First-principles data

1. Cu5Al4 in I4/mmm, No. 139: r2SCAN meta-GGA a 7.864 Å, c-axis lattice parameter 3.747 Å, mass per unit volume 6.101 g cm⁻³, average nearest-neighbour interatomic distance 2.540 Å, shortest Cu–X distance (X in the first shell) 2.508 Å, maximum first-shell Cu–neighbour separation r_max 2.641 Å
2. AlAg in Pmma: r2SCAN meta-GGA DOS within ~0.2 eV of EF 0.163 states/eV per atom